We ran r2SCAN+rVV10//rev-vdW-DF2 on AlI3 adsorbed on Al-terminated Al3Ta(110) precovered with 8.6 CH3 per nm² (1.4 nm² cell) (remark: the layer has a lower arrangement that the search missed; a rough estimate, and no saddle; the path's top lies elsewhere) and found that its energy required to push the molecule through the adsorbed layer, relative to the gas is 1.85 eV.

When H2 on acac-precovered Ir(111) (3.1 acac/nm²) (1.61 nm² cell, acac: acetylacetonate) is calculated with optB88-vdW//rev-vdW-DF2 (remark: the layer has a lower arrangement that the search missed; the search may have missed a lower arrangement of the layer; a rough estimate, and no saddle), the energy required to push the molecule through the adsorbed layer, relative to the gas is 0.14 eV.

We ran optB88-vdW//rev-vdW-DF2 on H2* on Al/Rh-terminated RhAl(110) precovered with 8.9 CH3/nm² (simulation cell of 1.01 nm² in the surface plane) (remark: a rough estimate, and no saddle) and found that its energy required to push the molecule through the adsorbed layer, relative to the gas is 0.46 eV.